DFT results

Task: estimate the B2GP-PLYP-D3(BJ)//ωB97X-D3(BJ) result for the gas-phase electron-impact dissociative ionization e + Si(SiH3)Cl3 → Si(SiH3)Cl2⁺ + Cl + 2e (remark: not checked against measurements).
Answer: 0 K thermochemical threshold energy 11.75 eV

Q: What does GGA-PBEsol give for the band of the bend of OH bonded to two Al and Mo (mixed with the bend of OH bonded to two Al; the highest in wavenumber of 4 such; one mode per cell) at the reacting site after the step O-H* + MoOCl4 → O-MoOCl3* + HCl on hydroxylated α-Al2O3(0001) surface with 15.3 bridging OH groups per nm² (1.4 nm² cell) (remark: not checked against measurements; the product may have lower forms)?
A: The out-of-plane IR intensity per cell is 14 km/mol.

Q: What does HISS give for H interstitial in an amorphous In-Zn mixed oxide (In:Zn = 5:1 by moles of metal) (remark: a learned potential made the glass; not checked against measurements)?
A: The σ of the lowest one-hop proton barrier to another O over sites, charge +1 is 0.30 eV.

Q: What does r2SCAN+rVV10//rev-vdW-DF2 give for the reaction SiH3OCH(CH2N(CH3)2)(CH3)* → SiH2OCH(CH2N(CH3)2)(CH3)* + H* on Ni/Si-terminated NiSi(010) (axes b < a < c) (remark: not checked against measurements)?
A: The reaction energy with each species adsorbed separately is -0.97 eV.

Q: What does RPBE//rev-vdW-DF2 give for Ir(acac)3(ads) on Ir(111) at a precoverage of 11.2 Al nm⁻² (1.61 nm² cell, acac: acetylacetonate) (remark: the same calculation in rev-vdW-DF2 missed its lab check on clean surfaces; the search may have missed a lower arrangement of the layer; it binds differently on the clean surface)?
A: The adsorption energy relative to that on the clean surface (positive = destabilized) is -1.13 eV.

Task: estimate the r2SCAN ΔSCF on r2SCAN+rVV10 geometries result for a surface In atom (bonded to 5 O; 1.5 Å below the surface's top heavy atom; one of 6 alike) of fluorinated bixbyite In2O3(111), with 3.4 bridging F per nm² (remark: its lab check passed, but had no case like this).
Answer: In 3d5/2 binding energy shift relative to the substrate peak 0.48 eV, initial-state contribution to the In 3d5/2 core-level shift relative to the substrate peak 0.36 eV and final-state term of ΔE_B(In 3d5/2) relative to the substrate peak 0.12 eV

Task: estimate the r2SCAN + Landauer transport result for the S-doped Σ13 (320)[001] symmetric tilt GB in fcc Cu (substituting for Cu, 1.45 solute atoms per nm²) (remark: this method missed its lab check on pure metals' clean boundaries; may not be converged).
Answer: solute contribution to the specific grain boundary resistance 0.214 fΩ m², areal resistance 0.331 fΩ m², average probability of electron reflection 27.8 % and conductance per area from the Landauer formula 0.8405 ×10¹⁵ S/m²

Task: estimate the r2SCAN+rVV10 result for B-doped antipolar orthorhombic Pbca Hf0.5Zr0.5O2 with 12.5% B on the cation sites and 3.12% charge-compensating O vacancies on the O sites (stress-free, one quasi-random Hf14Zr14B4O62 cell) (remark: not checked against measurements).
Answer: pseudocubic short-axis length 5.021 Å, median of the three pseudocubic lattice parameters 5.085 Å and long-axis lattice parameter of the pseudocubic cell 5.203 Å

Task: estimate the r2SCAN+rVV10 result for BF3 adsorbed on AlN(0001), with NH2 on three in four of the top Al atoms and NH3 on the rest (coverage 1.00 per nm², intact) (remark: the slab has an unscreened polarization field).
Answer: Q_Bader(adsorbate), net -0.12 e and ΔE_vac on adsorption 1.41 eV

Q: What does r2SCAN-D4//PBE0-D3(BJ) give for the gas-phase reaction B(iBu)Cl2 → BHCl2 + Me2C=CH2 (remark: the same calculation in ωB97M-V missed its lab check)?
A: The H_TS − H_reactants at 298 K, single step is 127.7 kJ mol⁻¹.

Task: estimate the PBE0-D3(BJ)/SMD//B3LYP-D4 result for the aqueous cleavage of the Si-O bond of Si(OH)3-OH by two HF (3 further explicit waters, etchant at 1 mol/L, its parts already together, an alternative to the lowest path found, associative path) (remark: this method missed its lab check).
Answer: Δ‡G at 25 °C (greatest increase from the reactants or any preceding local minimum) 62.3 kJ mol⁻¹

Task: estimate the LAK on r2SCAN geometries result for ZnO (P63mc) with F on 2.08% of the O sites (8.8×10²⁰ cm⁻³) (periodic array of neutral dopants, at the undoped r2SCAN lattice, no spin-orbit coupling) (remark: not checked against measurements).
Answer: free-electron count per dopant 1

Q: What does PBE0-D3(BJ) give for the gas-phase reaction Bi(NEtMe)3 + H2O → Bi(NEtMe)2(OH) + HNEtMe (remark: not checked against measurements; the barrier from the reactants' complex may be much higher)?
A: The one-step enthalpic barrier at 298 K, measured from the isolated reactants is -6.0 kJ mol⁻¹ and the entropic term ΔS‡ of the one-step barrier at 298 K and 1 bar, measured from separated reactants is -155 J/(mol K).

Task: estimate the r2SCAN+rVV10 result for the clean Al(111) surface after uptake of 10.9 F atoms/nm² (0.83 nm² cell) (remark: a rebuilt layer, which a real surface needn't reach; from a provisional projection).
Answer: ICOHP_avg,before of retained Al–Al back bonds for surface Al that ends up bonded to 1 added F -1.93 eV and mean ICOHP of the intact Al–Al back bonds after modification, for surface Al bonded to 1 added F -2.04 eV

Q: What does DD-RSH-CAM give for Er on Si's site in alpha-Si3N4 (P31c) (on the 6c site with 4 N neighbours at a mean 1.74 Å) (remark: the carriers may be the host's own; a charge may not be stable; this method missed its lab check)?
A: The upper limit of the stable charge-state range is 2 e.

Task: estimate the B2GP-PLYP-D3(BJ)//ωB97X-D3(BJ) result for the gas-phase dissociation MoO2Cl2(OMe2) → MoO2Cl2 + Me2O (remark: not checked against measurements).
Answer: bond dissociation energy D_0 0.54 eV

Q: What does LDA give for wz-GaN:Be,Si with 12.5% Be and 12.5% Si as percentages of all cation sites (stress-free, one quasi-random Ga36Be6Si6N48 cell) (remark: not checked against measurements)?
A: The c-axis longitudinal acoustic velocity with piezoelectric stiffening is 8.50 km s⁻¹.

Q: What does r2SCAN-D4//ωB97X-D3(BJ) give for vapor-phase Fe(CO)3 splitting into neutral Fe(CO)2 and CO fragments (remark: not checked against measurements)?
A: The bond dissociation energy D_0 is 2.18 eV.

Q: What does ωB97M-V//ωB97X-D3(BJ) give for gaseous WF5(NEt2) (name: (diethylamido)pentafluorotungsten)?
A: The tungsten 5d content of the orbital containing the added electron in the relaxed negative ion is 70 %, the fluorine 2p content of the orbital containing the added electron in the relaxed negative ion is 21 %, the excess-electron MO fraction outside the free atoms' occupied AO shells (optimized anion) is 6 % and the r_rms of the extra electron's orbital in the relaxed anion is 1.4 Å.

Q: What does rev-vdW-DF2//r2SCAN+rVV10 give for the reaction Si(nPr)(OMe)3 → C6H15O3Si* + H* (by C-H scission; Si(nPr)(OMe)3 = trimethoxy(propyl)silane) on bare Pt(111) (1.07 nm² cell) (remark: r2SCAN+rVV10 missed its lab check on barriers; its electronic state is in doubt)?
A: The activation barrier relative to the adsorbed state is 0.82 eV and the transition-state level, with the zero of energy at the separated reactants is -0.26 eV.

Q: What does B3LYP-D4/C-PCM with 12 explicit outer waters give for [Al(NCS)(H2O)5]²⁺(aq) (octahedral, singlet, ligand bound by 1 N; ligand, in any protonation state: thiocyanate)?
A: The average Al–N(ligand) bond length is 1.915 Å, the ⟨r(Al–OH2)⟩ is 1.922 Å, the no. of H-bonds donated to outer H₂O is 10 and the hydrogen-bond number N_HB (donor: outer waters, acceptor: solute) is 3.

Task: estimate the ωB97X-D3(BJ) result for gaseous HfF2(NH3)⁺ (doublet, cation of: amminedifluorohafnium).
Answer: ZPVE 1.146 eV, lowest harmonic frequency 42 cm-1 and max. harmonic vib. freq. 3516 cm-1

Task: estimate the r2SCAN on HSE06 geometries result for a C–O defect pair (C_Si–O_i) in alpha-quartz SiO2 (charge +1, spin 1/2, about C1 symmetry, nucleus: Si with 4 O at 1.61 to 1.62 Å, 2.97 Å from the atom with the most spin).
Answer: N↑ − N↓ in the atom's Voronoi cell 0.000 electrons

Task: estimate the a collision-limit estimate on CCSD(T)//PBE0-D3(BJ) result for the gas-phase reaction SnH3(hmds) → SnH3 + hmds (hmds: bis(trimethylsilyl)amido) (remark: not checked against measurements).
Answer: log10 of the upper-bound first-order rate constant (s⁻¹) in the high-pressure limit at 200 °C -18.4, log10 of the upper-bound first-order rate constant (s⁻¹) in the high-pressure limit at 300 °C -11.8 and log10 of the upper-bound first-order rate constant (s⁻¹) in the high-pressure limit at 400 °C -7.2